epsilon-TaN (P-62m), +3% axial strain in the [1-100] direction by HSE12s => computed Eg 0.00 eV [lab value: unstrained TaN (ε, hexagonal, P-62m): band gap 0 eV (a metal, no gap)]
monoclinic Mg2MnIBr5 (Cm), AFM stacking of FM (110) layers by rVV10 => computed Eg 1.92 eV
orthorhombic sodium tantalum selenide NaTaSe3 (Pnma), 3 GPa by hybrid DFT (HSE06) => computed Eg 0.00 eV
Sb2PBi (I-42d) by hybrid DFT (HSE06) => computed Eg 0.00 eV